At the SCAN level, Mg2SnSe3 (Immm) shows a calculated largest eigenvalue gap in the neighborhood of the Fermi level of 1.035 eV and a calculated E_LUMO − E_HOMO of 1.035 eV. At the r²SCAN level, a neutral In vacancy in In2AlAs3 (I-4m2) (30-atom cell) shows a calculated largest eigenvalue gap in the neighborhood of the Fermi level of 0.802 eV and a calculated E_LUMO − E_HOMO of 0.000 eV. At the GGA-PBE level, a Sn_Ge^× center in hexagonal Ge1 Sn1 (P63mc, hexagonal) (periodic cell with 36 atoms) shows a density of states N(E) averaged over approximately E_F ± 0.4 eV of 0.091 states/eV per atom. According to GGA-PBEsol, orthorhombic Al5 Co1 Ni2 Pt1 Ru1 (Amm2, orthorhombic) (remark: doubtful: it includes the strain energy of another functional's geometry) has a formation energy from the elements of -0.71 eV/atom. At the PBE+D3(BJ) level, cubic rubidium selenide(111) surface (4.6 Å slab) shows a calculated lowest direct band-gap energy E_dir of 1.804 eV. At the GGA-PBEsol level, an As_Zn^× center (site 1 of 2) in orthorhombic As2 Cl2 Cr1 Zn3 (Cmm2, orthorhombic) (32-atom supercell, referenced to the pure elements) shows an E_f of 1.41 eV. According to GGA-PBEsol, a Cl_O center (4-fold site) in tetragonal O6 Pb1 Sr1 Ti2 (P4mm, tetragonal) (16.7% Cl doping) has a total magnetization of the cell of 0.912 Bohr magnetons and a largest single-site spin moment (m_max) of 0.609 Bohr magnetons. According to revTPSS, trigonal As1 In2 P1(11-20) surface (P3m1, trigonal) (8.4 Å slab) (remark: doubtful: it includes the strain energy of another functional's geometry) has a surface energy per unit area of 0.43 J m⁻². In experiments on GaAs (F-43m), the ionisation energy is 5.5 eV (photoemission threshold). According to PBE0@PBE, the (10-10) surface of wurtzite GaAs (P63mc) (17.5 Å film) has an ionisation energy of 5.58 eV. According to DFT-LDA, monoclinic Ba1 C2 Cl2 N2 Pb1 S2 (Pm, monoclinic) has a formation energy from the elements of -0.88 eV/atom. At the GGA-PBE level, a V_Ti^× center in orthorhombic Hf1 N1 Ti1 (Pmn21, orthorhombic) (periodic cell with 24 atoms) shows a mean outward displacement of first-shell atoms from the defect site of 0.059 Å and a maximum host-atom displacement of 0.142 Å. According to r²SCAN, the (0001) surface of hexagonal La2O3 (P-3m1) (18.1 Å film) (remark: doubtful: it includes the strain energy of another functional's geometry) has a surface energy per unit area of 0.77 J m⁻².